DFT results

compound; case; theory; remark; result
SiO2 (amorphous, densified); reaction Si-O + NH3 → Si-NH2 + H-O of one molecule with one Si-O bond, for one representative 1.62 Å Si–O bond, attacked Si coordinated by 4 O, leaving O by 2 Si, Si–O–Si angle 137°; rev-vdW-DF2 on r2SCAN+rVV10 geometries; "barely checked against measurements; the glass is a bond-switching model; probably about 0.2 eV too low, to judge by coupled cluster on molecules; the attacked bond doesn't fully break"; ΔE‡ (relative to the separated gas molecule and glass) 2.31 eV
amorphous SiBCN with 8% H (modelled as Si28B24N54C8H10); reaction Si-N + HBr → Si-Br + H-N of one molecule with one Si-N bond, at one 1.67 Å bond picked as typical, with the attacked Si bonded to 3 N and 1 C, and the leaving N to 3 Si at angles of 124° and 140° to the bond; rev-vdW-DF2 on r2SCAN+rVV10 geometries; "barely checked against measurements; the glass is a bond-switching model; other bonds change too; this glass's gap and easiest reactions may be those of defects; probably about 0.2 eV too low, to judge by coupled cluster on molecules; the attacked bond doesn't fully break"; "ΔE‡ (relative to the separated gas molecule and glass) 6.38 eV; ΔE‡ relative to the molecule's lowest minimum beside the bond 0.20 eV"
borosilicate glass (Si30B8O72 model, Si:B = 15:4); reaction Si-O + HCl → Si-Cl + H-O of one molecule with one Si-O bond, single site chosen for a low-energy product: bond length 1.63 Å, Si under attack bound to 4 O, departing O bound to 1 B and 1 Si with a bond angle of 137°; PBE0-D3(BJ) on r2SCAN+rVV10 geometries; "barely checked against measurements; the glass is a bond-switching model; probably about 0.2 eV too low, to judge by coupled cluster on molecules"; "ΔE‡ (relative to the separated gas molecule and glass) 1.20 eV; ΔE‡ relative to the molecule's lowest minimum beside the bond 0.52 eV"
organosilicate glass (SiCOH) with one methyl group to three Si (modelled as Si30C10O55H30); reaction Si-O + HBr → Si-Br + H-O of one molecule with one Si-O bond, at one 1.62 Å bond picked as typical, with the attacked Si bonded to 4 O, and the leaving O to 2 Si at an angle of 137° to the bond; PBE0-D3(BJ) on r2SCAN+rVV10 geometries; "barely checked against measurements; the glass is a bond-switching model; probably about 0.2 eV too low, to judge by coupled cluster on molecules; the attacked bond doesn't fully break"; "ΔE‡ (relative to the separated gas molecule and glass) 1.38 eV; ΔE‡ relative to the molecule's lowest minimum beside the bond 1.38 eV"
amorphous LaAlO3; reaction Al-O + CH3OH → Al-OCH3 + H-O of one molecule with one Al-O bond, at one 1.75 Å bond picked as typical, with the attacked Al bonded to 4 O, and the leaving O to 2 Al and 2 La at angles of 85°, 121° and 126° to the bond; r2SCAN+rVV10; "barely checked against measurements; a learned potential made the glass; other bonds change too; probably about 0.2 eV too low, to judge by coupled cluster on molecules; the search is unsure in glasses with a metal; the attacked bond doesn't fully break; a higher saddle may lie on the way"; ΔE‡ (relative to the separated gas molecule and glass) 2.99 eV
vitreous GeO2; reaction Ge-O + CH3OH → Ge-OCH3 + H-O of one molecule with one Ge-O bond, for one representative 1.76 Å Ge–O bond, attacked Ge coordinated by 4 O, leaving O by 2 Ge, Ge–O–Ge angle 126°; r2SCAN on r2SCAN+rVV10 geometries; "barely checked against measurements; a learned potential made the glass; probably about 0.2 eV too low, to judge by coupled cluster on molecules; the attacked bond doesn't fully break"; "ΔE‡ (relative to the separated gas molecule and glass) 1.22 eV; ΔE‡ relative to the molecule's lowest minimum beside the bond 1.54 eV"
vitreous GeSe2; reaction Ge-Se + HBr → Ge-Br + H-Se of one molecule with one Ge-Se bond, for one representative 2.36 Å Ge–Se bond, attacked Ge coordinated by 4 Se, leaving Se by 2 Ge, Ge–Se–Ge angle 102°; PBE0-D3(BJ) on r2SCAN+rVV10 geometries; "barely checked against measurements; a learned potential made the glass; probably about 0.2 eV too low, to judge by coupled cluster on molecules"; "ΔE‡ (relative to the separated gas molecule and glass) 1.02 eV; ΔE‡ relative to the molecule's lowest minimum beside the bond 0.56 eV"
hydrogenated amorphous silicon carbonitride (SiCN:H) with 21% H (modelled as Si46N32C26H28); reaction Si-N + H2 → Si-H + H-N of one molecule with one Si-N bond, at one 1.79 Å bond picked as typical, with the attacked Si bonded to 4 N, and the leaving N to 3 Si at angles of 115° and 124° to the bond; PBE0-D3(BJ) on r2SCAN+rVV10 geometries; "barely checked against measurements; the glass is a bond-switching model; this glass's gap and easiest reactions may be those of defects; probably about 0.2 eV too low, to judge by coupled cluster on molecules"; "ΔE‡ (relative to the separated gas molecule and glass) 2.30 eV; ΔE‡ relative to the molecule's lowest minimum beside the bond 1.94 eV"
(10-10)-oriented β-Si3N4 covered by NH2 and NH species at respective areal densities of 4.5 and 4.5 per nm²; etch step (*N)3SiF + HCl(g) → (*N)2SiClF + *NH (HCl breaking the Si-N back bond), A_cell = 1.32 nm²; r2SCAN+rVV10; "this method missed its lab check on barriers; a higher saddle may lie on the way"; "transition-state energy relative to the separated reactants 0.84 eV; E_a (reverse) 0.39 eV"
amorphous SiO2 with one OH group to six Si (modelled as Si36O75H6); reaction Si-O + HBr → Si-Br + H-O of one molecule with one Si-O bond, at one 1.61 Å bond picked as typical, with the attacked Si bonded to 4 O, and the leaving O to 2 Si at an angle of 170° to the bond; r2SCAN+rVV10; "barely checked against measurements; the glass is a bond-switching model; probably about 0.2 eV too low, to judge by coupled cluster on molecules; the attacked bond doesn't fully break; a higher saddle may lie on the way"; "ΔE‡ (relative to the separated gas molecule and glass) 1.82 eV; ΔE‡ relative to the molecule's lowest minimum beside the bond 2.05 eV"
amorphous SiOₓ with x = 1.75 (modelled as Si40O70); reaction Si-O + H2 → Si-H + H-O of one molecule with one Si-O bond, mean over 3 typical bonds; r2SCAN on r2SCAN+rVV10 geometries; "barely checked against measurements; the glass is a bond-switching model; probably about 0.2 eV too low, to judge by coupled cluster on molecules"; "ΔE‡ (relative to the separated gas molecule and glass) 2.86 eV; ΔE‡ relative to the molecule's lowest minimum beside the bond 2.71 eV"
SiOₓ (amorphous, x = 1.5, cell formula Si44O66); reaction Si-Si + H2 → Si-H + H-Si of one molecule with one Si-Si bond, at one 2.41 Å bond picked as typical, with the attacked Si bonded to 4 Si, and the leaving Si to 2 O and 2 Si at angles of 102°, 110° and 118° to the bond; PBE0-D3(BJ) on r2SCAN+rVV10 geometries; "barely checked against measurements; the glass is a bond-switching model; other bonds change too; probably about 0.2 eV too low, to judge by coupled cluster on molecules"; "ΔE‡ (relative to the separated gas molecule and glass) 2.20 eV; ΔE‡ relative to the molecule's lowest minimum beside the bond 2.37 eV"
non-crystalline Si2N2O with functional groups at areal densities of 1.7 nm⁻² (NH2), 3.4 nm⁻² (OH) and 3.4 nm⁻² (NH); "etch step (*O)SiF3 + HCl(g) → *OH + SiClF3(g) (HCl breaking the last Si-O back bond; once the site has reacted with 2 HF; the site also has a dative bond to *NH2), reactive Si, pre-reaction bond lengths F 1.64, F 1.64, F 1.67, N 1.75, O 1.77 Å, 1.77 Å bond broken, 1.18 nm² supercell"; HSE06-D3(BJ)//r2SCAN+rVV10; "r2SCAN+rVV10 missed its lab check on barriers; a higher saddle may lie on the way; its edge-sharing tetrahedra may be unusually reactive; one patch of a glass that a learned potential made; one site of one small amorphous model; the reference surface relaxed to a lower form; the surface is metastable, as it has a lower form"; transition-state energy relative to the separated reactants 2.33 eV
amorphous HfAl2O5; reaction Al-O + H2 → Al-H + H-O of one molecule with one Al-O bond, at one 1.79 Å bond picked as typical, with the attacked Al bonded to 4 O, and the leaving O to 2 Al and 2 Hf at angles of 107°, 109° and 110° to the bond; rev-vdW-DF2 on r2SCAN+rVV10 geometries; "barely checked against measurements; a learned potential made the glass; other bonds change too; probably about 0.2 eV too low, to judge by coupled cluster on molecules; the search is unsure in glasses with a metal; the attacked bond doesn't fully break"; "ΔE‡ (relative to the separated gas molecule and glass) 2.69 eV; ΔE‡ relative to the molecule's lowest minimum beside the bond 1.02 eV"
amorphous sp² network of BN; reaction B-N + HCl → B-Cl + H-N of one molecule with one B-N bond, lowest obtained in a survey of bonds of the same type; PBE0-D3(BJ) on r2SCAN+rVV10 geometries; "barely checked against measurements; the glass is a bond-switching model; probably about 0.2 eV too low, to judge by coupled cluster on molecules; the molecule may have easier ways to react"; ΔE‡ (relative to the separated gas molecule and glass) -0.45 eV
vitreous ZrSiO4; reaction Si-O + NH3 → Si-NH2 + H-O of one molecule with one Si-O bond, for one 1.67 Å Si–O bond chosen for a low-energy transition state, attacked Si bonded to 4 O, leaving O bonded to 1 Si and 2 Zr at 98° and 105° to that bond; rev-vdW-DF2 on r2SCAN+rVV10 geometries; "barely checked against measurements; a learned potential made the glass; other bonds change too; probably about 0.2 eV too low, to judge by coupled cluster on molecules; the search is unsure in glasses with a metal; a higher saddle may lie on the way"; ΔE‡ (relative to the separated gas molecule and glass) 0.20 eV
vitreous As2Se3; reaction Se-Se + H2 → Se-H + H-Se of one molecule with one Se-Se bond, typical homopolar bond of 2.37 Å, target Se with 1 Se and 1 As neighbours, departing Se with 1 Se and 1 As neighbours, making 101° with the bond; rev-vdW-DF2 on r2SCAN+rVV10 geometries; "barely checked against measurements; a learned potential made the glass; other bonds change too; probably about 0.2 eV too low, to judge by coupled cluster on molecules"; "ΔE‡ (relative to the separated gas molecule and glass) 1.50 eV; ΔE‡ relative to the molecule's lowest minimum beside the bond 1.45 eV"
vitreous La2Si2O7; reaction La-O + H2 → La-H + H-O of one molecule with one La-O bond, average of 3 typical bonds; r2SCAN on r2SCAN+rVV10 geometries; "barely checked against measurements; a learned potential made the glass; probably about 0.2 eV too low, to judge by coupled cluster on molecules; the search is unsure in glasses with a metal; many such bonds gave no path; at some sites the attacked bond doesn't fully break"; ΔE‡ (relative to the separated gas molecule and glass) 2.08 eV
α-phase Al2O3(0001) surface after hydroxylation, with an areal density of bridging OH of 15.3 nm⁻²; reaction O-H* + Ni(acac)2 → O-Ni(acac)* + Hacac (first ligand exchange), in-plane supercell area 1.37 nm²; rev-vdW-DF2//r2SCAN+rVV10; "r2SCAN+rVV10 missed its lab check on barriers; a spin crossing wasn't calculated"; "transition-state energy relative to the separated reactants 0.29 eV; reverse barrier height with respect to the products in their adsorbed state 0.36 eV"
vitreous GeSe; reaction Ge-Ge + HF → Ge-F + H-Ge of one molecule with one Ge-Ge bond, at one 2.5 Å bond picked for a low product, with the attacked Ge bonded to 3 Se and 1 Ge, and the leaving Ge to 4 Ge at angles of 82°, 107° and 112° to the bond; rev-vdW-DF2 on r2SCAN+rVV10 geometries; "barely checked against measurements; a learned potential made the glass; probably about 0.2 eV too low, to judge by coupled cluster on molecules"; "ΔE‡ (relative to the separated gas molecule and glass) 1.29 eV; ΔE‡ relative to the molecule's lowest minimum beside the bond 1.14 eV"
amorphous Al2SiO5; reaction Al-O + H2 → Al-H + H-O of one molecule with one Al-O bond, at one 1.74 Å bond picked as typical, with the attacked Al bonded to 4 O, and the leaving O to 3 Al at angles of 100° and 129° to the bond; PBE0-D3(BJ) on r2SCAN+rVV10 geometries; "barely checked against measurements; a learned potential made the glass; other bonds change too; probably about 0.2 eV too low, to judge by coupled cluster on molecules; the search is unsure in glasses with a metal; the attacked bond doesn't fully break; a higher saddle may lie on the way"; "ΔE‡ (relative to the separated gas molecule and glass) 2.45 eV; ΔE‡ relative to the molecule's lowest minimum beside the bond 1.44 eV"
vitreous MgSiO3; reaction Si-O + H2 → Si-H + H-O of one molecule with one Si-O bond, for one 1.65 Å Si–O bond chosen for a low-energy transition state, attacked Si bonded to 4 O, leaving O bonded to 1 Si and 2 Mg at 93° and 113° to that bond; rev-vdW-DF2 on r2SCAN+rVV10 geometries; "barely checked against measurements; a learned potential made the glass; other bonds change too; probably about 0.2 eV too low, to judge by coupled cluster on molecules; the search is unsure in glasses with a metal; the highest of 2 saddles"; "ΔE‡ (relative to the separated gas molecule and glass) 1.56 eV; ΔE‡ relative to the molecule's lowest minimum beside the bond 1.38 eV"
OSG network (SiCOH) of composition Si32C16O48H32 whose bridging units are 25% CH2; reaction Si-O + H2S → Si-SH + H-O of one molecule with one Si-O bond, one bond selected for low E_TS, r = 1.64 Å, θ(Si–O–Si) = 135°, nearest neighbors of attacked Si: 3 O and 1 C, of leaving O: 2 Si; PBE0-D3(BJ) on r2SCAN+rVV10 geometries; "barely checked against measurements; the glass is a bond-switching model; probably about 0.2 eV too low, to judge by coupled cluster on molecules"; "ΔE‡ (relative to the separated gas molecule and glass) 1.41 eV; ΔE‡ relative to the molecule's lowest minimum beside the bond 1.61 eV"
vitreous Zr2Al2O7; reaction Zr-O + NH3 → Zr-NH2 + H-O of one molecule with one Zr-O bond, for one 2.17 Å Zr–O linkage taken as typical, its attacked Zr having 7 bonds to O and its outgoing O having 1 to Al and 2 to Zr, at 97° and 107° to the linkage; r2SCAN on r2SCAN+rVV10 geometries; "barely checked against measurements; a learned potential made the glass; other bonds change too; probably about 0.2 eV too low, to judge by coupled cluster on molecules; the search is unsure in glasses with a metal; the attacked bond doesn't fully break"; ΔE‡ (relative to the separated gas molecule and glass) 3.84 eV